Computed values

formula & space group & system & functional & remark & result \\
\hline
GeSi$_5$N$_8$ & I$\bar{4}$ & - & GFN1-xTB (tight binding) & - & theoretical E$_g$ (direct) 3.897 eV \\
As$_4$SO$_7$ & P$\bar{1}$ & under 4.5 GPa & sX-LDA & - & theoretical E$_g$ (direct) 3.515 eV \\
Pt$_5$La$_2$Si$_2$ & P4/mmm & - & PBEsol & - & bulk modulus 143 GPa \\
InV$_2$ & Cmcm & - & HSE06 & doubtful: it includes the strain energy of another functional's geometry & formation enthalpy 0.08 eV per atom \\